DFT results

With PBEsol, we obtain for the W_Ru defect in tetragonal Ru2Al3 in I4/mmm (1/10 substitution) a density of states within about 0.4 eV of the Fermi energy of 0.321 states/eV per atom.
Calculations on the Zn_Cr defect in rock-salt chromium(III) nitride in Fm-3m (1/16 substitution) with r2SCAN (remark: not the ground state) yield a density of states within about 0.4 eV of the Fermi energy of 0.493 states/eV per atom, a spin polarization near the Fermi level of 88.53 %, a net μ_spin per cell of 43.56 Bohr magnetons and a largest single-site spin moment (m_max) of 2.626 Bohr magnetons.